First-principles data

With a fit to the RPA's screening (on r2SCAN's bands), we obtain for rhombohedral WTeO$_6$ (R$\bar{3}$, No. 148) a screening wavenumber of 1.39 Å⁻¹. With a fit to the RPA's screening (on r2SCAN's bands), we obtain for rhombohedral KTO (R$\bar{3}$, No. 148) a screening wavenumber of 1.36 Å⁻¹. With a fit to the RPA's screening (on r2SCAN's bands), we obtain for monoclinic LaY$_2$BiTa$_2$O$_{12}$ (C2/c, No. 15) a screening wavenumber of 1.41 Å⁻¹.